Calculated properties

Q: What does HSE06 hybrid DFT give for triclinic AlAsGaIn₂Sb₃ [P1, triclinic] (-1% biaxial strain in the (001) plane)?
A: The calculated smallest direct gap is 0.864 eV, the E_strained − E_unstrained is 1.642 meV per atom and the mean in-plane stress (negative in compression) is -0.833 GPa.